Relaxed structures from a DFT study of the aqueous cleavage of the Hf-O bond of Hf(OH)3-OHf(OH)3 (a cluster model of HfO2) by H3PO4; 3 further explicit waters

They can include metastable forms and fragments. Learned potentials proposed many of the starting structures.

An intermediate (15 H, 2 Hf, 14 O and 1 P atoms, singlet), relaxed in B3LYP-D4 in a continuum of water:
32
pbc="F F F"
O 1.442 4.094 0.197
Hf 2.068 2.192 -0.048
O 3.939 2.689 -0.383
O 2.476 1.104 1.656
O -0.027 1.587 0.321
Hf -1.243 -0.086 -0.122
O -0.478 0.182 -2.196
O -2.893 0.803 -0.918
O -2.474 0.695 1.627
O 1.887 -1.381 1.868
P 0.582 -1.895 1.143
O 0.554 -3.389 1.272
O -0.67 -1.158 1.711
O 0.534 -1.351 -0.317
O -1.471 -4.344 -0.209
O -2.327 -1.934 -0.689
O 1.772 1.286 -1.869
H 0.5 4.294 0.285
H 4.863 2.906 -0.532
H 3.368 1.192 2.024
H -1.001 0.762 -2.771
H 2.516 1.088 -2.454
H -3.397 0.938 1.447
H 2.09 -0.379 1.778
H -0.451 2.199 0.944
H -3.101 0.799 -1.862
H -0.679 -4.092 0.342
H -1.109 -4.763 -1.004
H -2.039 -2.895 -0.544
H -3.248 -1.918 -0.99
H -2.452 0.184 2.453
H 0.469 0.59 -2.162

An intermediate (15 H, 2 Hf, 14 O and 1 P atoms, singlet), relaxed in B3LYP-D4 in a continuum of water:
32
pbc="F F F"
O 0.961 4.06 -0.148
Hf 1.559 2.164 -0.434
O 3.298 2.699 -1.239
O 2.169 1.54 1.43
O -0.434 1.523 0.304
Hf -1.53 -0.249 0.016
O -1.266 0.032 -1.997
O -3.316 0.489 0.45
O -2.457 -2.251 -0.339
O 1.527 -0.784 2.367
P 0.3 -1.584 1.782
O 0.354 -2.983 2.312
O -1.03 -0.822 2.064
O 0.314 -1.476 0.216
O -1.519 -4.353 0.897
O 2.022 0.019 -1.045
O 0.47 1.923 -2.397
H 0.096 4.319 0.197
H 3.713 3.502 -1.576
H 3.095 1.681 1.68
H -1.203 -0.691 -2.637
H -0.237 1.192 -2.338
H -3.426 -2.303 -0.328
H 1.729 0.144 1.979
H -0.679 2.007 1.108
H -3.993 0.353 1.124
H -1.079 -4.977 0.3
H -0.793 -3.955 1.447
H 2.002 -0.198 -1.99
H 1.432 -0.649 -0.582
H -2.104 -3.092 0.105
H 0.026 2.72 -2.728

An intermediate (15 H, 2 Hf, 14 O and 1 P atoms, singlet), relaxed in B3LYP-D4 in a continuum of water:
32
pbc="F F F"
O 0.283 -1.173 3.32
Hf -1.108 -0.514 2.016
O -1.678 -2.272 1.104
O -2.537 -0.301 3.348
O 0.423 -0.508 0.46
Hf 0.314 -0.587 -1.683
O 2.568 -0.871 -1.292
O -2.395 0.549 0.465
O -1.636 -0.054 -1.948
O 2.96 1.516 -0.309
P 1.725 2.289 -0.716
O 2.271 3.501 -1.639
O 0.89 2.878 0.398
O 0.846 1.413 -1.67
O 0.743 -1.238 -3.511
O -0.338 -2.626 -1.068
O -0.432 1.627 2.228
H 1.187 -1.4 3.062
H -2.581 -2.614 1.168
H -3.268 -0.067 3.926
H 3.103 -1.035 -2.084
H -2.176 0.36 -0.504
H -2.269 -0.648 -2.378
H 2.891 0.006 -0.901
H 1.3 -0.355 0.843
H -2.484 1.511 0.551
H -0.058 1.903 3.078
H 1.465 -1.731 -3.922
H -0.919 -2.598 -0.224
H -0.782 -3.189 -1.721
H 1.583 4.139 -1.892
H 0.108 2.088 1.495

An intermediate (15 H, 2 Hf, 14 O and 1 P atoms, singlet), relaxed in B3LYP-D4 in a continuum of water:
32
pbc="F F F"
O -1.529 -2.837 1.184
Hf -0.991 -1.02 1.835
O -1.732 -1.162 3.627
O -2.083 0.621 1.197
O -0.038 -0.762 -0.26
Hf 1.057 1.183 -1.064
O 1.953 2.817 -1.58
O 2.137 -0.133 -2.16
O -0.152 2.246 0.516
O -3.01 1.193 -1.274
P -2.03 0.541 -2.369
O -2.624 0.788 -3.715
O -1.803 -0.923 -1.972
O -0.655 1.282 -2.176
O 1.817 -2.512 -0.929
O 2.279 0.756 0.736
O 0.973 -0.738 2.342
H -1.338 -3.123 0.279
H -2.077 -1.2 4.523
H -2.725 0.978 1.83
H 2.399 3.63 -1.832
H 1.231 -0.722 3.275
H -0.954 1.729 0.838
H -2.72 0.977 -0.342
H 0.616 -1.516 -0.399
H 2.885 0.119 -2.719
H 2.15 -1.747 -1.465
H -0.818 -0.926 -0.998
H 1.824 0.156 1.435
H 3.163 0.391 0.573
H 0.31 2.572 1.305
H 2.485 -2.657 -0.242

An intermediate (15 H, 2 Hf, 14 O and 1 P atoms, singlet), relaxed in B3LYP-D4 in a continuum of water:
32
pbc="F F F"
O -2.053 -2.032 0.606
Hf -0.372 -1.031 1.854
O -1.192 -1.079 3.649
O -1.497 0.643 1.168
O 0.575 -0.785 -0.503
Hf 1.308 1.25 -1.503
O 1.91 3.011 -2.203
O 2.495 0.149 -2.636
O 2.644 1.039 0.253
O -2.728 0.886 -1.173
P -1.865 0.196 -2.333
O -2.635 0.296 -3.607
O -1.515 -1.225 -1.858
O -0.519 1.006 -2.393
O 0.463 -2.856 1.743
O 0.151 2.278 0.112
O 1.376 -0.011 2.215
H -2.023 -3.002 0.603
H -1.128 -1.744 4.349
H -2.086 1.054 1.82
H 1.483 3.865 -2.044
H 1.572 0.39 3.074
H 2.189 0.626 1.08
H -2.307 0.78 -0.265
H 1.276 -1.455 -0.561
H 2.838 -0.749 -2.722
H -2.004 -1.754 -0.358
H -0.202 -1.107 -1.1
H -0.529 1.685 0.598
H 0.65 2.755 0.793
H 3.478 0.564 0.112
H 0.248 -3.645 1.228

The products' complex (15 H, 2 Hf, 14 O and 1 P atoms, singlet), relaxed in B3LYP-D4 in a continuum of water:
32
pbc="F F F"
O -2.638 -0.899 0.901
Hf -1.469 0.29 2.123
O -2.708 0.584 3.646
O -1.612 1.791 0.711
O -0.152 -1.169 2.464
Hf 0.241 -0.67 -2.03
O 1.288 -2.37 -2.016
O -0.403 -0.681 -3.914
O -1.381 -1.813 -1.093
O 2.702 -0.578 1.453
P 2.277 0.618 0.438
O 2.024 1.799 1.341
O 3.353 0.807 -0.611
O 0.973 0.107 -0.24
O 1.947 0.563 -2.756
O -1.206 1.008 -1.697
O 0.054 1.731 2.958
H -3.516 -0.589 0.635
H -2.804 -0.017 4.4
H -1.162 2.635 0.862
H 1.251 -3.125 -2.617
H 0.873 1.785 2.341
H -1.924 -1.442 -0.289
H 2.96 -1.396 0.995
H 0.791 -1.125 2.233
H -0.563 -0.033 -4.611
H 2.641 0.701 -2.025
H 2.4 0.322 -3.579
H -2.033 1.057 -2.199
H -1.39 1.348 -0.747
H -1.204 -2.75 -0.917
H 0.388 1.509 3.841

The reactants' complex (15 H, 2 Hf, 14 O and 1 P atoms, singlet), relaxed in B3LYP-D4 in a continuum of water:
32
pbc="F F F"
O 1.047 -2.874 -2.24
Hf 0.611 -1.201 -1.245
O 0.126 0.026 -2.805
O 2.449 -0.352 -1.007
O -0.189 0.173 0.2
Hf -1.253 0.077 2.027
O -2.304 0.622 3.599
O 0.032 -1.268 2.778
O -0.598 2.197 1.964
O 0.085 2.711 -0.46
P 1.33 3.045 -1.277
O 1.112 2.459 -2.747
O 1.706 4.485 -1.378
O 2.574 2.24 -0.679
O -2.679 -0.943 1.016
O -1.54 -1.931 -1.134
O 0.914 -2.481 0.615
H 1.091 -3.821 -2.065
H -0.731 -0.013 -3.253
H 3.253 -0.703 -1.415
H -2.721 1.266 4.181
H -0.077 -1.72 3.627
H -1.082 2.882 2.449
H -0.279 2.575 1.08
H 0.713 1.528 -2.778
H -0.077 1.099 -0.16
H -3.49 -1.279 1.424
H -2.073 -1.633 -0.333
H 2.526 1.234 -0.785
H -1.727 -2.871 -1.278
H 0.62 -2.118 1.504
H 0.631 -3.408 0.575

An intermediate (15 H, 2 Hf, 14 O and 1 P atoms, singlet), relaxed in B3LYP-D4 in a continuum of water:
32
pbc="F F F"
O 1.083 -3.248 -0.878
Hf -2.202 0.086 0.797
O -3.644 1.523 0.829
O -3.401 -1.393 1.438
O -0.635 -1.037 0.254
Hf 0.879 -1.248 -0.965
O 2.706 -1.434 -2.418
O -2.541 -0.015 -1.397
O -0.439 -0.985 -2.56
O 1.704 1.749 0.964
P 2.106 0.449 1.663
O 1.252 0.082 2.852
O 3.592 0.618 2.269
O 2.207 -0.677 0.599
O -0.88 1.929 0.539
O -1.324 0.3 2.833
O 1.422 0.914 -1.512
H 1.738 -3.781 -1.348
H -3.727 2.4 0.435
H -1.755 -0.354 -1.958
H 2.973 -0.687 -2.977
H -3.008 0.678 -1.887
H -0.162 -0.602 -3.404
H 0.733 1.401 -1.993
H -4.288 -1.258 1.798
H 4.262 0.839 1.6
H 0.104 1.901 0.748
H 2.852 -2.239 -2.94
H -0.304 0.224 2.856
H -1.668 -0.304 3.51
H -1.227 2.754 0.912
H 1.592 1.413 -0.659
